crystal & space group & case & theory & remark & calculated band-gap energy [eV] \\
\hline
ZnInAlSe4 & R3m & - & HSE06 & - & 1.0 \\
orthorhombic NaAcSiSe4 & Ama2, orthorhombic & - & r2SCAN & - & 2.5 \\
tetragonal BaIr2P2 & I4/mmm, tetragonal & - & r²SCAN+rVV10 & - & 0.0 \\
Na7Dy3Cl16 & P-1 & - & r2SCAN & 4f levels left out & 5.5 \\
UWO6 & R-3 & - & HSE06 & - & 3.1 \\
RhSeF & C2/m & - & HSE06 & - & 2.0 \\
Ruddlesden-Popper Sr2HfO4 & I4/mmm, tetragonal & - & HSE06 & - & 5.3 \\
cubic ZrNH & F-43m, cubic & spin-restricted & r²SCAN+rVV10 & - & 2.1 \\
tetragonal CsBaAs & P4/nmm, tetragonal & - & HSE06 & - & 1.5 \\
TiTaWB6 & R3m & - & r2SCAN & - & 0.0 \\
Ba2ThZrO6 & Fm-3m & - & r2SCAN & - & 4.2 \\
trigonal KSiBO4 & P31c, trigonal & - & HSE06 & - & 7.3 \\